DFT results

rhombohedral HgSi₂O₄ (R3̄m) / HSE06 hybrid DFT / calculated smallest direct gap: 2.52 eV
monoclinic TeCl₂ (P2₁/m) / HSE06 hybrid DFT / calculated smallest direct gap: 1.46 eV